DFT results

La3BeCrS7 (P63) / the calculation of canting by spin-orbit coupling (symmetry alone) / canting angle of the magnetic moments: 0.00 degrees / weak ferromagnetic component of the moment per magnetic ion: 0.000 μB / μ_0M of the weak FM component: 0 mT